{"compound": "La2PbSnO6", "space_group": "R-3", "method": "GGA-PBEsol", "compression modulus [GPa]": 93}